According to B2GP-PLYP-D3(BJ)//ωB97X-D3(BJ), the gas-phase ion-pair formation e⁻ + Ta(NtBu)(OH)2 → Ta(OH)2⁻ + NtBu⁺ (rearranged) + e⁻ (remark: not checked against measurements; spin-contaminated) has a thermochemical threshold Eth(0 K) of 11.63 eV.
According to a collision-limit estimate on ωB97M(2)//PBE0-D3(BJ), the gas-phase reaction WCl5(SMe2) → WCl5 + Me2S (remark: not checked against measurements; spin-orbit coupling is treated only roughly) has a log10 of the upper limit to the high-pressure-limit rate constant (s⁻¹) at 200 °C of 7.5, a log10 of the upper limit to the high-pressure-limit rate constant (s⁻¹) at 300 °C of 9.4 and a log10 of the upper limit to the high-pressure-limit rate constant (s⁻¹) at 400 °C of 10.6.
At the HSE06-D3(BJ)//r2SCAN+rVV10 with a ωB97M-V cluster correction level, the etch step (*Si)Si(OH)3 + H2O(g) → *SiH + Si(OH)4(g) (H2O breaking the last Si-Si back bond; once the site has reacted with 2 H2O) on Si(111), with one H on each top Si atom (1.15 nm² cell) (remark: not checked against measurements; may include the relief of strain in an etched pit) shows a reaction energy from separated reactants to separated products of -1.45 eV, an energy change on forming the adsorbed products from the separated reactants of -1.92 eV and a desorption energy of the gas-phase product of 0.48 eV.
At the HSE06-D3//r2SCAN+rVV10 level, F₂ on α-cristobalite SiO₂(101) with 4.9 Si-CH₃/nm² (associative (non-dissociative) adsorption at 0.61 nm⁻²) (remark: not checked against measurements; at best metastable, as a reacted form is lower in r2SCAN+rVV10) shows an Ead (negative values indicate attraction to the surface) of -0.04 eV.
At the LAK on r2SCAN geometries level, a Zn atom (bonded to 4 O at 1.92 to 2.01 Å) in a-In–Ga–Zn–O with cation ratio In:Ga:Zn = 5:1:6 (defect-free, melt-quenched sample 3) (remark: such values missed their lab check; a learned potential made the glass) shows a zinc-67 quadrupolar coupling C_Q of 17.1 MHz.
According to DFT-LDA, the 4-formula-unit SrTiO₃ perovskite supercell with 1 Hf substituted for Ti (+2% biaxially strained (110) layer, P1 symmetry, pseudocubic setting with a ≤ b, single domain, fixed cell at 0 K) (remark: the same calculation in r2SCAN+rVV10 missed its lab check; for one orientation of the dopants; seems to include a switch that may be irreversible; the cell is polar, so this may be a frozen ferroelectric's response; r2SCAN+rVV10 missed a lab check of how strain shifts anatase's soft mode; omits the quantum motion that keeps real SrTiO3 non-polar) has a field-induced polarization perpendicular to the film at 1 MV/cm, for the softer field polarity of 15.31 μC/cm2 and an energy-storage density W at 1 MV/cm normal to the film in the softer sense of 8.23 J/cm³.
According to LAK on r2SCAN geometries, an O atom (bonded to 1 In and 3 Zn at 1.89 to 2.15 Å) in amorphous In-Zn oxide (In:Zn = 1:3) (defect-free, quenched sample 4) (remark: such values missed their lab check; a learned potential made the glass) has a ¹⁷O QCC (C_Q) of -1.57 MHz.
At the DFT (PBEsol) level, Au (gold) (space group Fm3̄m) (under uniaxial tension along [100], all other stress components relaxed) (remark: the same calculation in r2SCAN missed its lab check; in r2SCAN an instability sets in before the peak) shows an ideal tensile strength (ITS, first local maximum in true stress) of 16.7 GPa.
At the DD-r2SCAN level, a lutetium dopant on a hafnium site in monoclinic hafnium oxide (space group P2₁/c) (spin magnetic moments of 1 and 0 μB in charge states 0 and -1, respectively) (remark: the same atoms are lower as another defect; the host also self-traps holes; from an extrapolated curve; such barriers missed their lab check, and real ones can be far lower) shows a classical hole capture barrier at charge -1 from the configuration coordinate diagram of 0.00 eV and a Marcus activation energy for hole capture by the defect in charge state -1 of 0.01 eV.
According to DFT (r2SCAN), the hcp Ru(0001) / 1 atomic plane of rock-salt TiN(001) / hcp Ru(0001) junction (listed from the bottom up, matched at 16:11:16 surface cells, strained by up to 2.1%, each crystal's close-packed rows turned from the last one's by 4° then 4°) (remark: an idealized interface; a layer is distorted or partly rebuilt; a lower structure may exist) has an interplanar separation across the lower Ru/TiN interface of 2.31 angstrom, a minimum Ru-N distance at the interface between the lower Ru and the TiN of 2.00 angstrom and a minimum Ru-Ti distance at the interface between the lower Ru and the TiN of 2.53 angstrom.
According to hybrid DFT (HSE06), Zn-site Al with added H close to the a-Al₂O₃/a-InGaZn₄O₇ interface (2.3 Å deep in a-InGaZn₄O₇, measured from interface 1) (remark: one site in one model) has a total spin magnetic moment (q = +2) of 0.00 Bohr magnetons.
According to transition-state theory on r2SCAN+rVV10, the reaction [C3H5O]* + MoCl5 → Cl* + [C3H5O]MoCl4* at a full inhibitor layer of acetone (bound by acetone → C3H5O* + ½ H2; 4.6 per nm²) on pristine Mo(110) (1.54 nm² slab cell, gas phase at 10 Pa) (remark: not checked against measurements; each molecule is taken to wait as the bound ion; from a constrained structure, not a true saddle; the adsorbed precursor is ionized, so this holds only at about one per cell; the top may be a constrained point on the way into the layer; with estimated vibrations) has an Arrhenius Ea of the reaction from the adsorbed state at 400 °C of 0.29 eV, a log10(A / s⁻¹) for the reaction from the adsorbed state at 400 °C of 12.0, a log10[k(400 °C)/s⁻¹] for the adsorbed precursor state reacting of 9.8 and a log10 of the site-normalised forward rate (s⁻¹) at 400 °C, reverse step neglected of 4.1.
At the HSE06 on r2SCAN geometries level, an H atom (neighbours Zn at 1.79 Å (which has 4 O), Zn at 1.97 Å (4 O), In at 2.30 Å (5 O); nearest O at 2.30 and 2.36 Å) at interstitial H (charge 0; as H on metal; nearest metals Zn at 1.8 Å, Zn at 2.0 Å, In at 2.3 Å, Ga at 2.7 Å and Ga at 3.1 Å) in amorphous InGaZnO₄ generated with a cooling rate of 270 K/ps (remark: a learned potential made the glass; this form is never the stable one in HSE06) shows a ¹H isotropic hyperfine parameter a of 828 MHz, a ¹H A-tensor principal value (smallest by absolute value) of 826 MHz, a ¹H HFCC (intermediate-magnitude principal component) of 828 MHz and a largest-magnitude eigenvalue of the ¹H hyperfine matrix of 829 MHz.
At the detailed balance with unit sticking on optB88-vdW//rev-vdW-DF2 level, cod adsorbed on Rh(111) (cod: 1,5-cyclooctadiene) (remark: the same calculation in rev-vdW-DF2 missed its lab check on binding energies) shows a log10(k_des/s⁻¹) at 200 °C of -2.3, a log10(k_des/s⁻¹) at 300 °C of 1.3 and a log10(k_des/s⁻¹) at 400 °C of 3.9.
According to r2SCAN ΔSCF, a silicon dopant on a boron site in BN (boron nitride) (space group F4̄3m) (charge +1, atom: B with 4 N at 1.54 to 1.57 Å, 2.6 Å from the defect) (remark: such values missed their lab check, which had only other elements) has a ΔEB(B 1s) relative to the perfect crystal of 0.85 eV, a B 1s BE shift due to initial-state effects, relative to the perfect lattice of 0.84 eV and a core-hole screening component of the boron 1s XPS chemical shift vs. the defect-free crystal of 0.01 eV.
According to rev-vdW-DF2//r2SCAN+rVV10, Pt(MeCp)Me3 adsorbed on β-Si3N4(0001) with 6.0 F and 6.0 NH per nm² (associative (non-dissociative) adsorption at 0.67 nm⁻²) (remark: not checked against measurements) has an Ead (negative values indicate attraction to the surface) of -0.49 eV.
According to ωB97X-D3(BJ), gaseous RhCp(PF3) (name: (cyclopentadienyl)(trifluorophosphine)rhodium) (remark: a ground state's spin is unsure) has a shortest center-to-ligand Rh-C distance of 2.103 angstrom, a longest Rh–C distance from the central atom to a ligand of 2.312 angstrom, a distance between Rh and P of 2.111 angstrom and a cyclopentadienyl–rhodium–phosphorus angle of 135 deg.
According to r2SCAN+rVV10//rev-vdW-DF2, the reaction Ti(cyclo[CCHCHCHCH])(CH3)2(Cp)* → Ti(CH3)2(Cp)* + cyclo[CCHCHCHCH]* on N/Ti-terminated TiN(100) (remark: this method puts whole depositions too far uphill) has an energy of reaction with all species adsorbed separately of 0.09 eV.
At the r2SCAN+rVV10 level, the reaction Zr-O + H2O → Zr-OH + H-O of one molecule with one Zr-O bond in ZrO₂ in the amorphous state (one typical bond, r = 2.02 Å, θ(Zr–O–Zr) = 107°/145° to it, nearest neighbors of attacked Zr: 7 O, of leaving O: 3 Zr) (remark: barely checked against measurements; a learned potential made the glass; other bonds change too; probably about 0.2 eV too low, to judge by coupled cluster on molecules; the search is unsure in glasses with a metal; the attacked bond doesn't fully break) shows a saddle-point energy (isolated molecule + pristine glass taken as zero) of 1.31 eV.
According to r2SCAN+rVV10, a free-standing (100) film of 6 cation layers cut from polar orthorhombic (Pca21) Hf0.5Zr0.5O2 (polar axis c, Hf and Zr in alternate planes, with 2 × (O replaced by 2 F) on each face per 26 Å² cell) (remark: not checked against measurements) has a layer-averaged cation Bader charge (cation layer 1, numbered from the positive face of the polarisation) of 2.76 e, a layer-averaged cation Bader charge (cation layer 2, numbered from the positive face of the polarisation) of 2.67 e, a layer-averaged cation Bader charge (cation layer 3, numbered from the positive face of the polarisation) of 2.67 e, a layer-averaged cation Bader charge (cation layer 4, numbered from the positive face of the polarisation) of 2.67 e, a layer-averaged cation Bader charge (cation layer 5, numbered from the positive face of the polarisation) of 2.67 e and a layer-averaged cation Bader charge (cation layer 6, numbered from the positive face of the polarisation) of 2.76 e.
According to HSE06 on r2SCAN geometries, an O atom (bonded to 3 In and 1 Ga; 3.55 Å from the defect) at interstitial H (charge -1; as H on metal; nearest metals In at 1.8 Å, In at 2.3 Å, Zn at 2.4 Å, Zn at 3.0 Å and Zn at 3.1 Å) in a-In–Ga–Zn–O with cation ratio In:Ga:Zn = 2:1:1 (remark: such values missed their lab check; a learned potential made the glass; usually not the lowest form at this charge) has a ¹⁷O QCC (C_Q) of 3.17 MHz.
According to RPBE//rev-vdW-DF2, an adlayer of atomic Ni on Ni/Si-terminated NiSi(111) (1.16 nm² cell) (remark: not checked against measurements; lies above a mixture of thinner and denser layers in rev-vdW-DF2; may be far too high, as forms that rebuild the surface were set aside) has a mean formation energy per adsorbate at 10.4 per nm², against Ni(s) of -0.19 eV.
According to PBE0-D3(BJ), the gas-phase reaction NbCl4(SMe) → NbCl4 + SMe has a length of the Nb-S bond to the dissociating ligand before dissociation of 2.345 angstrom, a Σ(Wiberg-Mayer bond orders) to the leaving ligand of 1.17, a relaxed force constant (1/compliance constant) of the scissile bond of 205 N/m, a net Bader charge on the leaving group in the reactant of -0.28 e and a vertical electronic dissociation energy (unrelaxed fragments) of 289 kJ mol⁻¹.
At the ωB97X-D3(BJ) level, gaseous Rh(C2H4)Cp shows a magnitude of the dipole moment of 0.88 D.
According to r2SCAN+rVV10, the band of the antisymmetric deformation of SiH3 bonded to Si (mixed with the scissor of SiH2 bonded to two Si; 3 modes per cell) at the reacting site after the step Si2H6(g) → Si2H5* + H* (at the two atoms of one dimer (bare Si and bare Si)) on clean Si0.25Ge0.75(001)-2×1 (computational cell 2.5 nm² in area) (remark: the product may have lower forms) has a weight of the assigned motion in the band of 64 %.
At the ωB97M(2) with measured sublimation enthalpies level, the reaction Ir(C2H4)2(acac)(g) + 3/2 HCHO(g) → Ir(s) + 7/2 C2H4(g) + 7/2 CO(g) + 2 H2(g) (acac: acetylacetonate) (remark: the same calculation in ωB97M-V missed its lab check) shows a ΔH(298 K) of reaction of 2.80 eV.
According to HSE06-D3(BJ)//r2SCAN+rVV10, the reaction In* + 3 F* + Sn(acac)2(g) → In vacancy + InF2(acac)(g) + SnF(acac)(g) at a top In atom (originally bonded to 6 F) on InF₃(011̄2) (periodic surface cell, 1.17 nm² in area) (remark: r2SCAN+rVV10 missed its lab check on which materials etch) has an overall reaction energy, normalised to the number of atoms removed of 3.69 eV.
According to RPBE, the Σ83 (119)[1-10] symmetric tilt grain boundary in fluorite NiSi2 (remark: not checked against measurements) has a work of separation of the interface of 1.89 J m-2.
According to harmonic transition-state theory on r2SCAN+rVV10//rev-vdW-DF2, the reaction CN* → C* + N* on Al/Ni-terminated NiAl(110) precovered with 10.7 O per nm² (slab area 0.94 × 10⁻¹⁴ cm² per cell) (remark: the same calculation in rev-vdW-DF2 missed its lab check on clean surfaces' barriers; the surface itself rearranges) has a log10(kf/s⁻¹) at 200 °C of -9.8, a log10(kf/s⁻¹) at 300 °C of -5.9, a log10(kf/s⁻¹) at 400 °C of -3.2 and a log10 of the backward rate constant in site⁻¹ s⁻¹ at 300 °C and unit coverages of -5.1.
At the rev-vdW-DF2//r2SCAN+rVV10 level, thiophene adsorbed on 4H-SiC(0001), with one OH on each top Si atom (associative (non-dissociative) adsorption at 1.02 nm⁻²) (remark: not checked against measurements; an idealized termination) shows an Ead (negative values indicate attraction to the surface) of -0.36 eV.
According to HSE06-D3(BJ)//r2SCAN+rVV10, the ligand transfer O* + CCl4 → O-CCl3* + Cl*, which hands Cl to a top Al atom (originally bonded to 3 O) on α-Al₂O₃ (0001), clean surface (periodic surface cell, 1.37 nm² in area) (remark: not checked against measurements; other bonds change too; the saddle may be that of another motion) has an energy barrier for the back reaction of 2.72 eV.
According to harmonic transition-state theory on RPBE//rev-vdW-DF2, the elementary step RhCl₃* + H* → RhCl₂* + HCl* on Al/Rh-terminated RhAl(110) (remark: only an estimate, as no saddle converged) has a log10 of the forward rate coefficient in s⁻¹ per surface site at 200 °C, for unit coverages of the reactants of 8.9, a log10 of the forward rate coefficient in s⁻¹ per surface site at 300 °C, for unit coverages of the reactants of 9.7, a log10 of the forward rate coefficient in s⁻¹ per surface site at 400 °C, for unit coverages of the reactants of 10.2 and a log10 of the backward rate constant in site⁻¹ s⁻¹ at 300 °C and unit coverages of 10.2.